Computed values

When the (111) surface of spinel MgSc2Se4 (space group Fd-3m) (ending in half a plane of Sc over Mg) is calculated with r2SCAN meta-GGA, the outward relaxation of surface Sc atoms relative to the slab center is -0.53 Å.
We ran r2SCAN meta-GGA on the (100) orthorhombic BaFO5SeV surface (space group Pbca) (O-terminated, with V beneath) and found that its outward relaxation of surface O atoms relative to the slab center is 0.03 Å.
When the (110) antiperovskite Mn3NSn surface (space group Pm-3m) (terminated by half a plane of Mn, with MnSnN beneath) is calculated with r2SCAN meta-GGA, the outward relaxation of surface Mn atoms relative to the slab center is -0.18 Å.
When the (0001) face of rhombohedral CrTi3S6 (chromium titanium sulfide) (space group R-3) (terminated by half a plane of Cr, with 3 S beneath) is calculated with r2SCAN meta-GGA, the outward relaxation of surface Cr atoms relative to the slab center is -0.24 Å.